Ge at the bcc Mo Σ11 (113)[1-10] symmetric tilt boundary, on the Mo site under the strongest compression, 1 solute/0.99 nm²
functional: r2SCAN
remark: this method missed its lab check
impurity segregation energy with respect to the substitutional position in bulk Mo (negative = attractive): -1.18 eV

Zr segregant at the coincidence interface between Mo(110) and β-Si3N4(0001), areal solute density 1/1.05 nm⁻², commensurate 15:2 surface cells, θ = 19.5°, ε(Si3N4) = 3.6%, 1.5%
functional: r2SCAN
remark: not checked against measurements; an idealized interface, with no sites tried inside the Si3N4
segregation energy at the most stable site, relative to a substitutional site in bulk Mo (negative = favorable segregation): -1.65 eV

Ge at the Mo/TiN coincidence phase boundary, (110) plane of Mo against the Ti-terminated (111) plane of TiN, solute on the most compressed Mo site, one per 0.98 nm², 14:13 cell match, 0.8° rotation, TiN strain 0.2% and -2.7%
functional: r2SCAN
remark: not checked against measurements; an idealized interface, with no sites tried inside the TiN
impurity segregation energy with respect to the substitutional position in bulk Mo (negative = attractive): 0.10 eV

Ag at the coincidence interface of Mo(110) with two sheets of graphene, one solute atom per 1.12 nm², matched at 16:22 surface cells, rotated by 6.2°, graphene strained by -0.1% and -2.6%
functional: r2SCAN+rVV10
remark: not checked against measurements; an idealized interface, with no sites tried inside the graphene
segregation energy at the most stable site, relative to a substitutional site in bulk Mo (negative = favorable segregation): -1.39 eV